r2SCAN+rVV10 shifted to the HSE06 gap gives AuPbAg$_2$Cl$_6$ (P$\bar{1}$, #2) a refractive index extrapolated to infinite wavelength of 2.20, an electronic contribution to the dielectric constant of 4.85, a n(589 nm) of 2.00, an optical anisotropy Δn in the long-wavelength limit of 0.317, a birefringence at a wavelength of 589 nm of 0.453 and a direct absorption onset at α = 1 μm⁻¹ of 1.57 eV.
r2SCAN+rVV10 predicts that Na3Pu2ScSe6 (C2/m) has a shortest Sc–Se distance of 2.75 Å, a shortest Pu–Se distance of 2.91 Å and a shortest Na–Se distance of 2.96 Å.
r²SCAN gives Ni8SiAs2 (C2/m) a number of 4p electrons per arsenic atom in filled states of 3.8 and a mean energy of the filled arsenic 4p states measured from the Fermi level of -5.50 eV.
r²SCAN gives ZnSc$_2$S (Cmcm, #63) a second-order elastic constant C$_{11}$ of 127 GPa, a second-order elastic constant C$_{12}$ of 42.7 GPa, a second-order elastic constant C$_{13}$ of 90.6 GPa, a second-order elastic constant C$_{22}$ of 193 GPa, a second-order elastic constant C$_{23}$ of 53.7 GPa and a second-order elastic constant C$_{33}$ of 134 GPa.
r²SCAN predicts that TlNaK$_2$O$_3$ (P2$_1$/c, #14) has an average QTAIM charge of K of 0.82 e, an average QTAIM charge of Na of 0.86 e, an average QTAIM charge of Tl of 1.28 e and an average QTAIM charge of O of -1.26 e.
r²SCAN predicts that LaAuC$_2$O$_6$ (C2/c, #15) has a Pugh's ratio B/G of 3.63, a longitudinal wave velocity of 4.38 km s⁻¹, a transverse elastic wave velocity v$_t$ of 1.97 km s⁻¹, an average sound speed v$_{avg}$ of 2.22 km s⁻¹, a θ$_D$ of 271 K and a glass limit of κ$_{lat}$ of 0.78 W/mK.
r2SCAN+rVV10 gives PdO$_2$Cl$_2$ (P$\bar{1}$, #2) an effective electron mass in the a direction of 0.67 m0 and an electron effective mass along c of 9.8 m0.
r²SCAN gives Ti$_6$BBi$_2$ (P$\bar{6}$2m, #189) a bulk elastic modulus of 117 GPa.
r²SCAN predicts that RhAsO4 (I41md) has a V$_{zz}$(Rh) of 7.09 ×10²¹ V/m², a η of the EFG at Rh of 0.51, a V$_{zz}$(As) of 10.6 ×10²¹ V/m², a η of the EFG at As of 0.30, an abs(C$_Q$) for As of 79.4 MHz and a position of the highest-frequency peak in the arsenic NQR spectrum of 40.3 MHz.
HSE gives YTeF (P4/nmm, #129) a theoretical bandgap of 1.70 eV.
r²SCAN predicts that PdK$_2$H$_4$ (I4/mmm, #139) has an energy offset between the first and second valence bands of 0.55 eV.
r²SCAN predicts that Be$_3$As$_2$O$_8$ (C2/c, #15) has a number of 4s electrons per arsenic atom in filled states of 0.6, a VBM-referenced center of mass of the occupied As 4s partial DOS of -8.66 eV, a number of 4p electrons per arsenic atom in filled states of 1.2, a VBM-referenced center of mass of the occupied As 4p partial DOS of -4.79 eV, a number of 2p electrons per oxygen atom in filled states of 5.0 and a VBM-referenced center of mass of the occupied O 2p partial DOS of -2.50 eV.